Computed values

- Rb2Au3 (Immm): r2SCAN+rVV10 density 8.92 g/cm³, energy above competing phases -32 meV/atom, cohesive energy 2.88 eV/atom, states at Fermi level 0.19 per eV per atom
- Mg2TeSe (#115): DFT-r2SCAN density 3.55 g/cm³, energy above competing phases 24 meV/atom, cohesive energy 3.30 eV/atom